compound; case; theory; remark; surface-normal component of the infrared intensity per cell [km/mol]
(101)-oriented alpha-cristobalite SiO2 with 4.9 Q3 Si-OH surface sites per nm²; band of the O-H stretch of hydrogen-bonded OH bonded to Hf and Si (one mode per cell) at the reacting site after the step Hf-O-H* + InMe3 → Hf-O-InMe2* + CH4 (earlier: HfCl4 binds at O-H and loses Cl as HCl, then H2O replaces the grafted group's Cl with OH, releasing HCl (three times)), supercell cross-section 1.6 nm²; GGA-PBEsol; "not checked against measurements; noisy force constants; the product may have lower forms"; 83